Calculated properties

antiperovskite Sr₃NBi, Si at the N position (Si(N)), 1 out of 7 by r2SCAN (remark: doubtful) => net spin moment of the cell 0.185 μB, largest spin moment on one atom 0.069 μB
tetragonal In₂AgMnSe₄ [I-42m], neutral Ag-on-In antisite (Ag(In)), supercell of 32 atoms by HSE06 => net spin moment of the cell 18.75 μB, largest spin moment on one atom 4.498 μB
GaSF, I at the S position (I(S)) in a sheet, 1 out of 12 by AM05 (remark: doubtful) => net spin moment of the cell 0.451 μB, largest spin moment on one atom 0.032 μB
tetragonal IrRb₂CsO₄ [I-4m2], N at the O position (N(O)), 1 out of 16 by r2SCAN => net spin moment of the cell 7 μB, largest spin moment on one atom 0.783 μB
GaInSSe, Pb at the Ga position (Pb(Ga)) in a sheet, 1 out of 9 by SOGGA (remark: doubtful) => net spin moment of the cell 0.500 μB, largest spin moment on one atom 0.069 μB
monoclinic PdSe₆Cl₂ [P2₁/c], Te at the Cl position (Te(Cl)), doped with 12.5% tellurium by LDA (remark: doubtful) => net spin moment of the cell 0.362 μB, largest spin moment on one atom 0.137 μB
monoclinic BiGdO₃ [Cm], N at the O position (N(O)) (site 4 of 4), doped with 16.7% nitrogen by PBEsol => net spin moment of the cell 15 μB, largest spin moment on one atom 6.843 μB
monoclinic Cr₂GaKO₈ [C2/m], neutral K interstitial (Kᵢ), supercell of 36 atoms by PBEsol => net spin moment of the cell 1 μB